Computed values

Compound & Symmetry & Theory & Shear modulus (Hill average) [GPa] & Young's modulus (Hill average) [GPa] & Elastic constant C11 [GPa] & Elastic constant C12 [GPa] & Elastic constant C44 [GPa] & Poisson's ratio (Hill average) \\
\hline
Ag3AsSe4 & P-43m & BLYP & 8.00 & 22.40 & 43.92 & 34.19 & 11.15 & 0.400 \\